Calculated properties

With r2SCAN meta-GGA, we obtain for Al2Be2Te5 in Imm2, no. 44 a D_calc of 4.69 g/cm3, a signed distance to the hull of all other phases (positive above) of 32 meV/atom and a cohesive energy of 3.39 eV/atom.
Calculations on B2 ZnTb with r2SCAN meta-GGA yield a D_calc of 8.25 g/cm3, a signed distance to the hull of all other phases (positive above) of -19 meV/atom and an electronic density of states at the Fermi level N(EF) of 1.04 per eV per atom.
With r2SCAN meta-GGA, we obtain for MgGa2 in P-62m a D_calc of 4.95 g/cm3, a cohesive energy of 2.58 eV/atom and an electronic density of states at the Fermi level N(EF) of 0.28 per eV per atom.
Calculations on Hg3O8N2 in R-3m, no. 166 with r²SCAN+rVV10 yield a D_calc of 7.31 g/cm3, a signed distance to the hull of all other phases (positive above) of 7 meV/atom and a cohesive energy of 3.08 eV/atom.
Calculations on RhCo3N in Pm-3m, no. 221 with r2SCAN meta-GGA yield a D_calc of 9.16 g/cm3, a signed distance to the hull of all other phases (positive above) of 69 meV/atom, a cohesive energy of 4.82 eV/atom and an electronic density of states at the Fermi level N(EF) of 0.95 per eV per atom.
With rev-vdW-DF2, we obtain for Lu2O2IBr in P4/nmm, no. 129 a D_calc of 7.70 g/cm3 and a signed distance to the hull of all other phases (positive above) of 14 meV/atom.
Calculations on Mg2KCsF6 in P4/mmm, no. 123 with r2SCAN meta-GGA yield a D_calc of 4.06 g/cm3, a signed distance to the hull of all other phases (positive above) of 29 meV/atom and a cohesive energy of 4.53 eV/atom.
With r²SCAN+rVV10, we obtain for AgK3Cl4 in R3m, no. 160 a D_calc of 2.61 g/cm3, a signed distance to the hull of all other phases (positive above) of 46 meV/atom and a cohesive energy of 3.24 eV/atom.